With rev-vdW-DF2, we obtain for CHCHCHCHCHO on the (0001) surface of ruthenium a d(C_ads–Ru_surf), shortest of 2.06 Å, a d(H_ads–Ru_surf), shortest of 1.97 Å, a d(O_ads–Ru_surf), shortest of 2.06 Å, a maximum C-C bond length within the adsorbate of 1.45 Å, an internal C-H bond length of the adsorbate of 1.15 Å and an internal C-O bond length of the adsorbate of 1.31 Å.